Simulation summary

formula  space group  method  result
Al4NPAs2  Pmm2, orthorhombic  GFN1-xTB (tight binding)  shear modulus (Hill average) 32.49 GPa; Young's modulus (Hill average) 84.61 GPa; highest zone-centre vibration of the computed cell 478.7 cm⁻¹; Poisson's ratio (Hill average) 0.302; Vickers hardness (empirical estimate) 4.906 GPa; longitudinal speed of sound in a polycrystal 5.845 km/s
HgZn3Se3Te  Pm, monoclinic  PET-MAD-S 1.6 (machine-learned potential)  shear modulus (Hill average) 22.08 GPa; Young's modulus (Hill average) 58.08 GPa; Poisson's ratio (Hill average) 0.315
MgAuSb  F-43m, cubic  SevenNet-l3i5 (machine-learned potential)  shear modulus (Hill average) 13.78 GPa; Young's modulus (Hill average) 38.81 GPa; elastic constant C11 85.09 GPa; elastic constant C12 62.82 GPa; elastic constant C44 15.90 GPa; Poisson's ratio (Hill average) 0.408
ZrTeSe  Cm, monoclinic  MACE-MPA-0 (machine-learned potential)  shear modulus (Hill average) 24.40 GPa; Young's modulus (Hill average) 61.78 GPa; energy of mixing from ZrTe2 and ZrSe2 in the C2/m structure 25.75 meV/atom; Poisson's ratio (Hill average) 0.266; longitudinal speed of sound in a polycrystal 3.393 km/s; transverse speed of sound in a polycrystal 1.915 km/s
PbSn3TeSe3  Amm2  PET-OMAD-S (machine-learned potential)  shear modulus (Hill average) 19.56 GPa; Young's modulus (Hill average) 50.78 GPa; highest zone-centre vibration of the computed cell 138.3 cm⁻¹; energy of mixing from PbSn3Te4 and PbSn3Se4 in the Cmmm structure 11.45 meV/atom; Poisson's ratio (Hill average) 0.298; longitudinal speed of sound in a polycrystal 3.160 km/s
Sc5In4Ga  P4/mmm, tetragonal  SevenNet-0 (machine-learned potential)  shear modulus (Hill average) 13.38 GPa; Young's modulus (Hill average) 37.77 GPa; elastic constant C11 80.17 GPa; elastic constant C12 58.20 GPa; elastic constant C13 71.84 GPa; elastic constant C33 88.30 GPa
MgCdSeTe  R3m  r2SCAN  shear modulus (Hill average) 15.41 GPa; Young's modulus (Hill average) 41.35 GPa; elastic constant C11 69.89 GPa; elastic constant C12 33.69 GPa; elastic constant C13 28.44 GPa; elastic constant C33 71.57 GPa
ScGa2AlN4  Pm, monoclinic  PBEsol  shear modulus (Hill average) 78.00 GPa; Young's modulus (Hill average) 203.9 GPa; highest zone-centre vibration of the computed cell 695.4 cm⁻¹; Poisson's ratio (Hill average) 0.307; longitudinal speed of sound in a polycrystal 7.726 km/s; transverse speed of sound in a polycrystal 4.076 km/s
Au4LiPd2  Immm, orthorhombic  PET-MAD-S 1.6 (machine-learned potential)  shear modulus (Hill average) 28.79 GPa; Young's modulus (Hill average) 79.88 GPa; highest zone-centre vibration of the computed cell 327.6 cm⁻¹; energy of mixing from Au4Li3 and Au4Pd3 in the Immm structure -18.74 meV/atom; Poisson's ratio (Hill average) 0.388; longitudinal speed of sound in a polycrystal 3.266 km/s
Li2Mg2BiAs  P-4m2, tetragonal  PBEsol  shear modulus (Hill average) 28.85 GPa; Young's modulus (Hill average) 69.99 GPa; energy of mixing from LiMgAs and LiMgBi in the F-43m structure 28.42 meV/atom; Poisson's ratio (Hill average) 0.213; longitudinal speed of sound in a polycrystal 4.296 km/s; transverse speed of sound in a polycrystal 2.594 km/s
BaSrIn2P2  Imma  PET-MAD-S 1.6 (machine-learned potential)  shear modulus (Hill average) 18.23 GPa; Young's modulus (Hill average) 46.59 GPa; highest zone-centre vibration of the computed cell 322.4 cm⁻¹; energy of mixing from SrInP and BaInP in the P4/nmm structure 14.98 meV/atom; Poisson's ratio (Hill average) 0.278; longitudinal speed of sound in a polycrystal 3.604 km/s
Ga2ScAlO6  R3, rhombohedral  MACE-MPA-0 (machine-learned potential)  shear modulus (Hill average) 85.07 GPa; Young's modulus (Hill average) 222.2 GPa; highest zone-centre vibration of the computed cell 657.0 cm⁻¹; energy of mixing from GaAlO3 and GaScO3 in the R3c structure 18.77 meV/atom; Poisson's ratio (Hill average) 0.306; longitudinal speed of sound in a polycrystal 7.781 km/s